First-principles data

- monolayer SnGeSSe in the SnS structure (Ge, Se above, Sn, S below), uniform P reversal, clamped lattice, saddle-point structure: r2SCAN+rVV10 (remark: not checked against measurements) Sn–Se interatomic distance around Sn with 5 nearest neighbours 2.67 Å, distance from 5-fold coordinated tin to the nearest sulfur atom 2.69 Å, maximum Sn–S bond length for Sn with coordination number 5 3.30 Å, Ge–S interatomic distance around Ge with 5 nearest neighbours 2.35 Å, distance from 5-fold coordinated germanium to the nearest selenium atom 2.75 Å, maximum Ge–Se bond length for Ge with coordination number 5 3.19 Å